{"formula": "4H-SiC", "sg": "P63mc", "case": "Ga on C's site, on the 2b site with 4 Si neighbours at a mean 1.88 Å", "xc": "HSE06 hybrid DFT", "nearest-neighbour Ga–Si distance, charge state +2 [Å]": 2.26, "distance of the Ga atom from the lattice site, charge +2 [Å]": 0.01, "nearest-neighbour Ga–Si distance, charge state +1 [Å]": 2.17, "distance of the Ga atom from the lattice site, charge +1 [Å]": 0.08, "nearest-neighbour Ga–Si distance, charge state 0 [Å]": 2.15, "distance of the Ga atom from the lattice site, charge 0 [Å]": 0.05}
{"formula": "zinc-blende Ge0.5Si0.5", "case": "point defect Ga_Ge", "xc": "DD-RSH-CAM", "nearest-neighbour Ga–Si distance, charge state 0 [Å]": 2.38, "distance of the Ga atom from the lattice site, charge 0 [Å]": 0.00}